Formula	Space group	Case	Theory	Remark	Workfunction [eV]
Nb2Si	I4/mcm	(100) surface, 12.3 Å film	r2SCAN	-	3.59
Cu2AlTeSe2	Cmc21	(100) surface, 17.7 Å film	r2SCAN	-	5.58
PtPd₂Au(10-10)	R-3m, #166	film thickness 8.0 Å	r2SCAN+SOC	-	5.21
Pd₈ZnIn₂	-	(110)-oriented slab, slab thickness of about 12 Å, indexed in the ordered cell, In atoms nearest the surface replaced with Cd	HSE06	-	4.49
Sr3AgIn	-	(001) film, about 11 Å thick ({110} on the underlying tetragonal axes), with Tl for the outermost In	MVS	-	2.94
ZnGa₄Al₅(110)	P2/m, #10	film thickness 8.1 Å	PBEsol	-	4.32
PdCo₂NiGe₂(11-20)	P3m1, #156	film thickness 4.0 Å	HSE06	doubtful	4.48
Mg₂Y₃Ag(110)	P4/mmm, #123	film thickness 5.2 Å	BLYP	-	2.52